DFT results

Within PBEsol ΔSCF on r2SCAN+rVV10 geometries, a Cl atom (in Cl2HSi; bonded to Si; one of 2 alike) of the adsorbed product of the step O-H* + SiHCl3 → O-SiHCl2* + HCl on α-cristobalite SiO2(101) surface with 4.9 single silanol groups per nm² (adsorbed at a surface density of 0.61 × 10¹⁴ per cm²) (remark: not checked against measurements; the product may have lower forms) is found to have a Cl 2p3/2 CLS vs. Si-bonded Cl in gas-phase SiHCl3 of -0.17 eV.